ordered HgSe0.5S0.5 in P-4m2, No. 115 by PET-OMat-S (machine-learned potential) => mixing enthalpy with respect to F-43m HgSe and F-43m HgS 4.719 meV atom⁻¹